{"formula": "gamma-GaSe", "sg": "R3m", "case": "temperature: 300, mass of: Ga, mass: 27.0", "xc": "Boltzmann equation in r²SCAN+D4, with Ga's mass set to 27", "average lattice thermal conductivity at 300 K (BTE, r2SCAN) with the atomic mass of one element changed [W/mK]": 24.60, "lattice thermal conductivity along the most conductive direction at 300 K (BTE, r2SCAN, atomic mass of one element changed) [W/mK]": 35.80, "lattice thermal conductivity along the least conductive direction at 300 K (BTE, r2SCAN, one element's atomic mass modified) [W/mK]": 2.19, "lattice thermal conductivity anisotropy κ_max/κ_min at 300 K with one element's mass changed (BTE, r2SCAN)": 16.36, "direction-averaged κL at 300 K without isotope scattering (r2SCAN phonon BTE, modified atomic mass for one element) [W/mK]": 27.83, "average frequency-normalised phonon broadening at 300 K from Boltzmann transport in r2SCAN with a modified mass for one element [%]": 0.49}
{"formula": "ZnSiSb2", "sg": "I-42d", "case": "temperature: 300, mass of: Zn, mass: 112.4", "xc": "Boltzmann equation in r²SCAN+rVV10, with Zn's mass set to 112.4", "average lattice thermal conductivity at 300 K (BTE, r2SCAN) with the atomic mass of one element changed [W/mK]": 12.27, "lattice thermal conductivity along the most conductive direction at 300 K (BTE, r2SCAN, atomic mass of one element changed) [W/mK]": 12.55, "lattice thermal conductivity along the least conductive direction at 300 K (BTE, r2SCAN, one element's atomic mass modified) [W/mK]": 11.71, "lattice thermal conductivity anisotropy κ_max/κ_min at 300 K with one element's mass changed (BTE, r2SCAN)": 1.07, "direction-averaged κL at 300 K without isotope scattering (r2SCAN phonon BTE, modified atomic mass for one element) [W/mK]": 12.73, "average frequency-normalised phonon broadening at 300 K from Boltzmann transport in r2SCAN with a modified mass for one element [%]": 0.60}
{"formula": "HgCd4S5", "sg": "R3m", "case": "temperature: 300, mass of: Hg, mass: 112.4", "xc": "Boltzmann equation in r²SCAN+rVV10, with Hg's mass set to 112.4", "average lattice thermal conductivity at 300 K (BTE, r2SCAN) with the atomic mass of one element changed [W/mK]": 2.43, "lattice thermal conductivity along the most conductive direction at 300 K (BTE, r2SCAN, atomic mass of one element changed) [W/mK]": 2.75, "lattice thermal conductivity along the least conductive direction at 300 K (BTE, r2SCAN, one element's atomic mass modified) [W/mK]": 1.79, "lattice thermal conductivity anisotropy κ_max/κ_min at 300 K with one element's mass changed (BTE, r2SCAN)": 1.54, "direction-averaged κL at 300 K without isotope scattering (r2SCAN phonon BTE, modified atomic mass for one element) [W/mK]": 2.47, "average frequency-normalised phonon broadening at 300 K from Boltzmann transport in r2SCAN with a modified mass for one element [%]": 3.59}
{"formula": "ZnSb2O6", "sg": "P42/mnm", "case": "temperature: 300, mass of: Zn, mass: 24.3", "xc": "Boltzmann equation in r²SCAN, with Zn's mass set to 24.3", "average lattice thermal conductivity at 300 K (BTE, r2SCAN) with the atomic mass of one element changed [W/mK]": 19.83, "lattice thermal conductivity along the most conductive direction at 300 K (BTE, r2SCAN, atomic mass of one element changed) [W/mK]": 22.35, "lattice thermal conductivity along the least conductive direction at 300 K (BTE, r2SCAN, one element's atomic mass modified) [W/mK]": 18.57, "lattice thermal conductivity anisotropy κ_max/κ_min at 300 K with one element's mass changed (BTE, r2SCAN)": 1.20, "direction-averaged κL at 300 K without isotope scattering (r2SCAN phonon BTE, modified atomic mass for one element) [W/mK]": 20.02, "average frequency-normalised phonon broadening at 300 K from Boltzmann transport in r2SCAN with a modified mass for one element [%]": 1.05}
{"formula": "half-Heusler SnNiZr", "case": "temperature: 300, mass of: Zr, mass: 47.9", "xc": "Boltzmann equation in r²SCAN+rVV10, with Zr's mass set to 47.9", "average lattice thermal conductivity at 300 K (BTE, r2SCAN) with the atomic mass of one element changed [W/mK]": 20.84, "lattice thermal conductivity along the most conductive direction at 300 K (BTE, r2SCAN, atomic mass of one element changed) [W/mK]": 20.84, "lattice thermal conductivity along the least conductive direction at 300 K (BTE, r2SCAN, one element's atomic mass modified) [W/mK]": 20.84, "lattice thermal conductivity anisotropy κ_max/κ_min at 300 K with one element's mass changed (BTE, r2SCAN)": 1.00, "direction-averaged κL at 300 K without isotope scattering (r2SCAN phonon BTE, modified atomic mass for one element) [W/mK]": 23.43, "average frequency-normalised phonon broadening at 300 K from Boltzmann transport in r2SCAN with a modified mass for one element [%]": 0.38}
{"formula": "ZnMg4Se5", "sg": "R3m", "case": "temperature: 300, mass of: Mg, mass: 65.4", "xc": "Boltzmann equation in r²SCAN, with Mg's mass set to 65.4", "average lattice thermal conductivity at 300 K (BTE, r2SCAN) with the atomic mass of one element changed [W/mK]": 12.09, "lattice thermal conductivity along the most conductive direction at 300 K (BTE, r2SCAN, atomic mass of one element changed) [W/mK]": 12.96, "lattice thermal conductivity along the least conductive direction at 300 K (BTE, r2SCAN, one element's atomic mass modified) [W/mK]": 10.34, "lattice thermal conductivity anisotropy κ_max/κ_min at 300 K with one element's mass changed (BTE, r2SCAN)": 1.25, "direction-averaged κL at 300 K without isotope scattering (r2SCAN phonon BTE, modified atomic mass for one element) [W/mK]": 12.71, "average frequency-normalised phonon broadening at 300 K from Boltzmann transport in r2SCAN with a modified mass for one element [%]": 0.94}
{"formula": "ZnCdHg2S4", "sg": "I-42m", "case": "temperature: 300, mass of: Hg, mass: 89.0", "xc": "Boltzmann equation in r²SCAN, with Hg's mass set to 89", "average lattice thermal conductivity at 300 K (BTE, r2SCAN) with the atomic mass of one element changed [W/mK]": 1.51, "lattice thermal conductivity along the most conductive direction at 300 K (BTE, r2SCAN, atomic mass of one element changed) [W/mK]": 1.61, "lattice thermal conductivity along the least conductive direction at 300 K (BTE, r2SCAN, one element's atomic mass modified) [W/mK]": 1.30, "lattice thermal conductivity anisotropy κ_max/κ_min at 300 K with one element's mass changed (BTE, r2SCAN)": 1.24, "direction-averaged κL at 300 K without isotope scattering (r2SCAN phonon BTE, modified atomic mass for one element) [W/mK]": 1.52, "average frequency-normalised phonon broadening at 300 K from Boltzmann transport in r2SCAN with a modified mass for one element [%]": 3.56}
{"formula": "zincblende BePo", "sg": "F-43m", "case": "temperature: 300, mass of: Po, mass: 127.6", "xc": "Boltzmann equation in r²SCAN, with Po's mass set to 127.6", "average lattice thermal conductivity at 300 K (BTE, r2SCAN) with the atomic mass of one element changed [W/mK]": 95.17, "lattice thermal conductivity along the most conductive direction at 300 K (BTE, r2SCAN, atomic mass of one element changed) [W/mK]": 95.17, "lattice thermal conductivity along the least conductive direction at 300 K (BTE, r2SCAN, one element's atomic mass modified) [W/mK]": 95.17, "lattice thermal conductivity anisotropy κ_max/κ_min at 300 K with one element's mass changed (BTE, r2SCAN)": 1.00, "direction-averaged κL at 300 K without isotope scattering (r2SCAN phonon BTE, modified atomic mass for one element) [W/mK]": 95.17, "average frequency-normalised phonon broadening at 300 K from Boltzmann transport in r2SCAN with a modified mass for one element [%]": 0.31}
{"formula": "ZnAl2O4 spinel", "sg": "Fd-3m", "case": "temperature: 300, mass of: Zn, mass: 38.0", "xc": "Boltzmann equation in r²SCAN, with Zn's mass set to 38", "average lattice thermal conductivity at 300 K (BTE, r2SCAN) with the atomic mass of one element changed [W/mK]": 34.58, "lattice thermal conductivity along the most conductive direction at 300 K (BTE, r2SCAN, atomic mass of one element changed) [W/mK]": 34.58, "lattice thermal conductivity along the least conductive direction at 300 K (BTE, r2SCAN, one element's atomic mass modified) [W/mK]": 34.58, "lattice thermal conductivity anisotropy κ_max/κ_min at 300 K with one element's mass changed (BTE, r2SCAN)": 1.00, "direction-averaged κL at 300 K without isotope scattering (r2SCAN phonon BTE, modified atomic mass for one element) [W/mK]": 35.25, "average frequency-normalised phonon broadening at 300 K from Boltzmann transport in r2SCAN with a modified mass for one element [%]": 0.80}
{"formula": "HfZnN2", "sg": "P3m1", "case": "temperature: 300, mass of: N, mass: 4.0", "xc": "Boltzmann equation in r²SCAN, with N's mass set to 4", "average lattice thermal conductivity at 300 K (BTE, r2SCAN) with the atomic mass of one element changed [W/mK]": 10.35, "lattice thermal conductivity along the most conductive direction at 300 K (BTE, r2SCAN, atomic mass of one element changed) [W/mK]": 11.48, "lattice thermal conductivity along the least conductive direction at 300 K (BTE, r2SCAN, one element's atomic mass modified) [W/mK]": 8.10, "lattice thermal conductivity anisotropy κ_max/κ_min at 300 K with one element's mass changed (BTE, r2SCAN)": 1.42, "direction-averaged κL at 300 K without isotope scattering (r2SCAN phonon BTE, modified atomic mass for one element) [W/mK]": 10.52, "average frequency-normalised phonon broadening at 300 K from Boltzmann transport in r2SCAN with a modified mass for one element [%]": 2.42}
{"formula": "Al2Si2O7", "sg": "P21/c", "case": "temperature: 300, mass of: Al, mass: 114.8", "xc": "Boltzmann equation in r²SCAN, with Al's mass set to 114.8", "average lattice thermal conductivity at 300 K (BTE, r2SCAN) with the atomic mass of one element changed [W/mK]": 14.98, "lattice thermal conductivity along the most conductive direction at 300 K (BTE, r2SCAN, atomic mass of one element changed) [W/mK]": 17.64, "lattice thermal conductivity along the least conductive direction at 300 K (BTE, r2SCAN, one element's atomic mass modified) [W/mK]": 12.79, "lattice thermal conductivity anisotropy κ_max/κ_min at 300 K with one element's mass changed (BTE, r2SCAN)": 1.38, "direction-averaged κL at 300 K without isotope scattering (r2SCAN phonon BTE, modified atomic mass for one element) [W/mK]": 14.99, "average frequency-normalised phonon broadening at 300 K from Boltzmann transport in r2SCAN with a modified mass for one element [%]": 1.14}
{"formula": "Sn2Zn2SbAs3", "sg": "C2", "case": "temperature: 300, mass of: Zn, mass: 9.0", "xc": "Boltzmann equation in r²SCAN+rVV10, with Zn's mass set to 9", "average lattice thermal conductivity at 300 K (BTE, r2SCAN) with the atomic mass of one element changed [W/mK]": 14.93, "lattice thermal conductivity along the most conductive direction at 300 K (BTE, r2SCAN, atomic mass of one element changed) [W/mK]": 16.21, "lattice thermal conductivity along the least conductive direction at 300 K (BTE, r2SCAN, one element's atomic mass modified) [W/mK]": 14.27, "lattice thermal conductivity anisotropy κ_max/κ_min at 300 K with one element's mass changed (BTE, r2SCAN)": 1.14, "direction-averaged κL at 300 K without isotope scattering (r2SCAN phonon BTE, modified atomic mass for one element) [W/mK]": 15.45, "average frequency-normalised phonon broadening at 300 K from Boltzmann transport in r2SCAN with a modified mass for one element [%]": 0.54}
{"formula": "Ga8SbAs7", "sg": "F-43m", "case": "temperature: 300, mass of: Sb, mass: 209.0", "xc": "Boltzmann equation in r²SCAN, with Sb's mass set to 209", "average lattice thermal conductivity at 300 K (BTE, r2SCAN) with the atomic mass of one element changed [W/mK]": 21.77, "lattice thermal conductivity along the most conductive direction at 300 K (BTE, r2SCAN, atomic mass of one element changed) [W/mK]": 21.77, "lattice thermal conductivity along the least conductive direction at 300 K (BTE, r2SCAN, one element's atomic mass modified) [W/mK]": 21.77, "lattice thermal conductivity anisotropy κ_max/κ_min at 300 K with one element's mass changed (BTE, r2SCAN)": 1.00, "direction-averaged κL at 300 K without isotope scattering (r2SCAN phonon BTE, modified atomic mass for one element) [W/mK]": 22.26, "average frequency-normalised phonon broadening at 300 K from Boltzmann transport in r2SCAN with a modified mass for one element [%]": 0.49}
{"formula": "Mg4CdTe5", "sg": "P3m1", "case": "temperature: 300, mass of: Cd, mass: 24.3", "xc": "Boltzmann equation in r²SCAN, with Cd's mass set to 24.3", "average lattice thermal conductivity at 300 K (BTE, r2SCAN) with the atomic mass of one element changed [W/mK]": 10.31, "lattice thermal conductivity along the most conductive direction at 300 K (BTE, r2SCAN, atomic mass of one element changed) [W/mK]": 10.68, "lattice thermal conductivity along the least conductive direction at 300 K (BTE, r2SCAN, one element's atomic mass modified) [W/mK]": 9.59, "lattice thermal conductivity anisotropy κ_max/κ_min at 300 K with one element's mass changed (BTE, r2SCAN)": 1.11, "direction-averaged κL at 300 K without isotope scattering (r2SCAN phonon BTE, modified atomic mass for one element) [W/mK]": 10.73, "average frequency-normalised phonon broadening at 300 K from Boltzmann transport in r2SCAN with a modified mass for one element [%]": 1.17}
{"formula": "Sc2C3N6", "sg": "R-3c", "case": "temperature: 300, mass of: Sc, mass: 114.8", "xc": "Boltzmann equation in r²SCAN, with Sc's mass set to 114.8", "average lattice thermal conductivity at 300 K (BTE, r2SCAN) with the atomic mass of one element changed [W/mK]": 4.39, "lattice thermal conductivity along the most conductive direction at 300 K (BTE, r2SCAN, atomic mass of one element changed) [W/mK]": 6.03, "lattice thermal conductivity along the least conductive direction at 300 K (BTE, r2SCAN, one element's atomic mass modified) [W/mK]": 3.57, "lattice thermal conductivity anisotropy κ_max/κ_min at 300 K with one element's mass changed (BTE, r2SCAN)": 1.69, "direction-averaged κL at 300 K without isotope scattering (r2SCAN phonon BTE, modified atomic mass for one element) [W/mK]": 4.39, "average frequency-normalised phonon broadening at 300 K from Boltzmann transport in r2SCAN with a modified mass for one element [%]": 2.36}
{"formula": "ZnCa3S4", "sg": "P-43m", "case": "temperature: 300, mass of: Ca, mass: 24.3", "xc": "Boltzmann equation in r²SCAN, with Ca's mass set to 24.3", "average lattice thermal conductivity at 300 K (BTE, r2SCAN) with the atomic mass of one element changed [W/mK]": 5.67, "lattice thermal conductivity along the most conductive direction at 300 K (BTE, r2SCAN, atomic mass of one element changed) [W/mK]": 5.67, "lattice thermal conductivity along the least conductive direction at 300 K (BTE, r2SCAN, one element's atomic mass modified) [W/mK]": 5.67, "lattice thermal conductivity anisotropy κ_max/κ_min at 300 K with one element's mass changed (BTE, r2SCAN)": 1.00, "direction-averaged κL at 300 K without isotope scattering (r2SCAN phonon BTE, modified atomic mass for one element) [W/mK]": 5.74, "average frequency-normalised phonon broadening at 300 K from Boltzmann transport in r2SCAN with a modified mass for one element [%]": 1.57}